Compound & Symmetry & System & Functional & Remark & Result \\
\hline
O vacancy carrying 2 added H near the interface of an Al2O3 layer on As-terminated GaAs(001) & - & 1.8 Å from the upper As-terminated (001) face of GaAs, interface 1, into amorphous Al2O3 & HSE & one site in one model; the passivant doesn't stay bonded at the defect; its depth differs with its charge & net spin moment (charge state +2) 0.00 μB \\
wurtzite GaN & P63mc & Ru on Ga's site, charge +2, spin 1/2, about Cs symmetry, nucleus: Ru with 4 N at 1.88 to 1.93 Å, part of the defect and with the most spin & HSE & transition-metal guests' couplings missed their lab check; the orbital term is left out, and may be large & isotropic ¹⁰¹Ru hyperfine coupling a 53.4 MHz; axial ¹⁰¹Ru hyperfine coupling b (A∥ = a + 2b) -29.7 MHz \\
amorphous In-Zn oxide (In:Zn = 1:2) & - & H atom (neighbours Zn at 1.63 Å (which has 3 O), Zn at 1.65 Å (3 O); nearest O at 2.82 and 2.85 Å) at an O vacancy holding one H (charge +1; as H on metal; the missing O was bonded to 3 Zn; nearest metals Zn at 1.7 Å, Zn at 1.8 Å, Zn at 2.7 Å, Zn at 2.9 Å and Zn at 3.2 Å) & LAK on r2SCAN geometries & such values missed their lab check, which had only other elements; a learned potential made the glass & quadrupole coupling C_Q of ²H 0.059 MHz; field-gradient asymmetry η 0.78 \\
clean (010) face of orthorhombic NiSi (Pnma, shortest axis b) & - & C atom (in C8H24N4Ta; bonded to 3 H and N; one of 8 alike) of reacted Ta(NMe2)5 (split into C8H24N4Ta (on Ni and Si) and C2H6N (on Ni and Si)), coverage = 0.44/nm2 & r2SCAN ΔSCF on r2SCAN+rVV10 geometries & not checked against measurements; the thin slab distorts; the surface is metastable, as it has a lower form; other products may be lower & initial-state part of the C 1s shift (relative to C bonded to 3 H and N in gaseous Ta(NMe2)5, after adding the adsorbate-free surface's work function) 1.94 eV \\